Computed values

With PET-OMat-S (machine-learned potential), we obtain for CuSn4 [P4/nbm] a bulk modulus B0 of 45 GPa. Calculations on orthorhombic ordered Hg0.4Zn0.6S [Imm2, No. 44] with Stillinger-Weber (force field) yield a bulk modulus B0 of 77 GPa. Calculations on orthorhombic In5TaTi6 [Cmmm, No. 65] with DFT (PBEsol) yield a bulk modulus B0 of 114 GPa. Calculations on rhombohedral AuPSr2 [R3m, No. 160] with PET-OMat-S (machine-learned potential) yield a bulk modulus B0 of 27 GPa. With DFT (PBEsol), we obtain for Zn4CuAg3 [R-3m] a bulk modulus B0 of 116 GPa. Calculations on trigonal CTaW [P-3m1, No. 164] with hybrid DFT (HSE06) yield a bulk modulus B0 of 309 GPa. Calculations on orthorhombic Pb2Se3Sr [Immm, No. 71] with DFT (r2SCAN) yield a bulk modulus B0 of 49 GPa. With PET-OMAD-S (machine-learned potential), we obtain for orthorhombic Ag6Pt2Ta [Immm, No. 71] a bulk modulus B0 of 145 GPa. Calculations on Cs2MgSn [Cmcm] with DFT (r2SCAN) yield a bulk modulus B0 of 12 GPa. Calculations on monoclinic Nb7Ta2 [C2/m, No. 12] with PET-OMAD-S (machine-learned potential) yield a bulk modulus B0 of 153 GPa. Calculations on orthorhombic CaGa2Ge2Sr2 [Immm, No. 71] with DFT (PBEsol) yield a bulk modulus B0 of 45 GPa. With PET-OMAD-S (machine-learned potential), we obtain for trigonal C3NbTa2 [P-3m1, No. 164] a bulk modulus B0 of 295 GPa. With DFT (PBEsol), we obtain for monoclinic Pd8Pt2Sn [C2/m, No. 12] a bulk modulus B0 of 211 GPa. Calculations on Zr3Sn [Pm-3m] with DFT (PBEsol) yield a bulk modulus B0 of 110 GPa. With MACE-MPA-0 (machine-learned potential), we obtain for tetragonal CdMgPd9Ta [I4/mmm, No. 139] a bulk modulus B0 of 143 GPa. With DFT (PBEsol), we obtain for CrCo4Ga3 [P4/mmm] a bulk modulus B0 of 209 GPa. Calculations on trigonal Co6Cu3Ni [P3m1, No. 156] with EAM (force field) yield a bulk modulus B0 of 156 GPa. Calculations on LuScPd2 [Immm] with PET-OMAD-S (machine-learned potential) yield a bulk modulus B0 of 107 GPa. With MACE-MPA-0 (machine-learned potential), we obtain for monoclinic In4LiMgSr6 [C2/m, No. 12] a bulk modulus B0 of 24 GPa. With SevenNet-l3i5 (machine-learned potential), we obtain for orthorhombic Mg2O7Zn5 [Immm, No. 71] a bulk modulus B0 of 166 GPa. Calculations on SrAg2SeTe [P3m1] with MACE-MPA-0 (machine-learned potential) yield a bulk modulus B0 of 41 GPa. With rVV10, we obtain for trigonal GeHgTe [P3m1, No. 156] a bulk modulus B0 of 22 GPa. Calculations on monoclinic AlHO5Se [C2/c, No. 15] with DFT (r2SCAN) yield a bulk modulus B0 of 84 GPa. With SevenNet-l3i5 (machine-learned potential), we obtain for Mn2Fe2PdNi5 [Pmmm] a bulk modulus B0 of 170 GPa.